Simulation summary

crystal & method & formation enthalpy [eV per atom] \\
\hline
orthorhombic BaCu$_2$S$_2$ & r²SCAN & -1.12 \\